DFT results

Q: What does RPBE//r2SCAN+rVV10 give for the reaction SiH2CH3* + H* → SiH2* + CH4(g) (elimination from an adsorbed fragment; the group's CH3 leaves with the other site's H) at neighbouring atoms of two dimers in one row (Si-SiH2CH3 and Si-H) on otherwise H-terminated Si(001)-(2×1) (2.36 nm² supercell) (remark: not checked against measurements)?
A: The reaction barrier is 2.93 eV.

Q: What does r2SCAN-D4//ωB97X-D3(BJ) give for gaseous Rh(CO)(PH3) (name: carbonyl(phosphine)rhodium) (remark: not checked against measurements; a ground state's spin is unsure)?
A: The adiabatic IP is 6.97 eV.

Q: What does HSE06 on r2SCAN geometries give for an extra Sb atom in hydrogenated amorphous silicon carbonitride (SiCN:H) with 39% H (charge -1, Fermi level at mid-gap, mean over cells' lowest sites) (remark: not checked against measurements; the glass is a bond-switching model)?
A: The solution energy referenced to the isolated Sb atom is -0.66 eV.

Task: estimate the RPBE//r2SCAN+rVV10 result for N-covered Ni(100) at a coverage of 8.3 N atoms/nm², starting from the clean surface (0.96 nm² supercell) (remark: its electronic state is in doubt; r2SCAN+rVV10 missed its lab check on level shifts).
Answer: E_vac − E_F 5.02 eV and ΔΦ relative to the unmodified surface 0.24 eV

Task: estimate the r2SCAN meta-GGA result for a Zn atom (bonded to 4 O; 3.40 Å from the defect) at an O vacancy (charge +2; the missing O was bonded to 3 In and 2 Zn; nearest metals In at 2.0 Å, In at 2.4 Å, Zn at 2.5 Å, Zn at 2.7 Å and In at 2.7 Å) in amorphous indium-zinc oxide (1:1 In:Zn) (remark: such values missed their lab check; a learned potential made the glass).
Answer: C_Q(⁶⁷Zn) 25.4 MHz and EFG asymmetry parameter η 0.58

Q: What does r2SCAN on HSE06 geometries give for the aluminum vacancy adjacent to a substitutional silicon impurity at the aluminum site in α-aluminium oxide (charge +1, spin 3/2, about C3 symmetry, nucleus: O with 3 Al at 1.87 to 1.94 Å, with the most spin, mean of 3 alike) (remark: the ground state is unsure)?
A: The nuclear quadrupole coupling constant of ¹⁷O is -11.8 MHz and the site spin magnetisation (Voronoi-cell integration) is 0.722 electrons.

Q: What does HSE06-D3(BJ)//r2SCAN+rVV10 give for the reaction BH3(g) → BH2* + H* (dissociative adsorption) at the two atoms of one dimer (bare Ge and bare Ge) on adsorbate-free Ge(001)-(2×1) strained biaxially by +1.5% in the surface plane (2.64 nm² supercell) (remark: r2SCAN+rVV10 missed its lab check on barriers; other bonds change too)?
A: The reverse activation barrier E_a(rev) is 0.19 eV.

Task: estimate the r2SCAN+rVV10 result for the reaction Mo(MeCp)(CO)2(NO) → O* + C8H7MoNO2* (Mo(MeCp)(CO)2(NO) = dicarbonyl(methylcyclopentadienyl)(nitrosyl)molybdenum) at a full inhibitor layer of (dimethylamino)trimethylsilane (bound by SiMe3(NMe2) → SiC5H14N* + ½ H2; 2.0 per nm²) on clean (110) surface of molybdenum (surface cell area 1.54 nm²) (remark: not checked against measurements; the inhibitors move aside, over an unknown barrier).
Answer: reaction energy from the separated reactants to the adsorbed products -7.21 eV

Q: What does RPBE give for a substitutional rhenium dopant in platinum (remark: the same calculation in PBEsol missed its lab check)?
A: The defect relaxation volume is -1.4 Å3, the formation energy sensitivity to equibiaxial tensile strain in the (111) plane, ∂E_form/∂ε is 15 meV/% and the ∂E_form/∂ε for [100] uniaxial loading with free lateral relaxation, tensile strain positive is 3 meV/%.

Q: What does transition-state theory on rev-vdW-DF2//r2SCAN+rVV10 give for the reaction Ru(chd)(CO)3 → Ru(chd)(CO)2* + CO* (Ru(chd)(CO)3 = tricarbonyl(1,3-cyclohexadiene)ruthenium) at a full inhibitor layer of acetic acid (bound by AcOH → C2H3O2* + ½ H2; 7.6 per nm²), less one molecule per cell, on clean (0001) surface of ruthenium (10 Pa gas pressure, 1.57 nm² cell) (remark: not checked against measurements; from a constrained structure, not a true saddle; the final products' energy is unknown; the inhibitors move aside, over an unknown barrier; with estimated vibrations)?
A: The log10 of the site-normalized net reaction rate in s⁻¹ at 150 °C, with competing channels neglected is -38.2, the log10 of the site-normalized net reaction rate in s⁻¹ at 250 °C, with competing channels neglected is -31.7 and the log10 of the site-normalized net reaction rate in s⁻¹ at 350 °C, with competing channels neglected is -27.2.

Task: estimate the r2SCAN+rVV10//rev-vdW-DF2 result for the reaction HCHO* → CH2* + O* on Si-terminated NbSi2(10-12) (remark: the same calculation in rev-vdW-DF2 missed its lab check; the surface itself rearranges).
Answer: E_a from the adsorbed reactant 0.94 eV and E_a,app (from the gas-phase reactant) -1.17 eV

Task: estimate the HSE06 hybrid DFT result for a substitutional hafnium impurity at the tungsten site in tungstenite (tungsten disulphide) [P6_3/mmc, #194].
Answer: most positive stable charge 0.00 e and lowest thermodynamically stable charge state -2 e